{"formula": "ordered GaTe0.5Se0.5", "case": "2D sheet, +2% biaxial strain in its plane", "xc": "MACE-MPA-0 (machine-learned potential)", "ΔE vs. the undeformed cell [meV/atom]": 5.391, "average in-plane stress (tensile positive) [N/m]": 1.211}
{"formula": "ordered Hf0.25Ti0.75N", "sg": "P4/mmm", "case": "-0.5% biaxial strain in the (001) plane", "xc": "GFN1-xTB (tight binding)", "ΔE vs. the undeformed cell [meV/atom]": 0.622, "average in-plane stress (tensile positive) [GPa]": -2.394}